First-principles data

r²SCAN, intrinsic part, bands filled at 300 K gives Zr3Te in I-4 a spin Hall conductivity in r2SCAN with the spin along its own flow of 23 ħ/e S/cm and a spin Hall conductivity in r2SCAN of -116 ħ/e S/cm.
r²SCAN, intrinsic part, bands filled at 300 K gives Hf₃Al₃C₅ in No. 194 a spin Hall conductivity in r2SCAN with the spin along its own flow of 3 ħ/e S/cm and a spin Hall conductivity in r2SCAN of -50 ħ/e S/cm.